DFT results

compound	space group	system	method	result	experiment
CsCuTe4	P212121	-	r2SCAN+rVV10	volume 34.9 Å³ per atom	-
AgCuRhTiO4	No. 6	-	r2SCAN+U	energy of formation -1.60 eV per atom	-
YTi4N5	No. 143	-	r2SCAN	volume 10.8 Å³ per atom	-
PbFCl-type strontium fluoride iodide	-	-	r2SCAN+rVV10	shear modulus 17 GPa; Young's modulus 41 GPa	-
NbFeB2	No. 62	-	r2SCAN	computed band gap 0.00 eV	-
aragonite (calcium carbonate)	-	(102) facet	r2SCAN	surface energy 0.56 J/m²	CaCO3 (R-3c): surface energy 0.23 J/m² (experimental)
ZnMoN2	No. 160	-	r2SCAN	density 7.53 g/cm³; cohesive energy 4.60 eV/atom	-
Ti8C5	No. 166	-	r2SCAN	energy of formation -0.85 eV per atom	-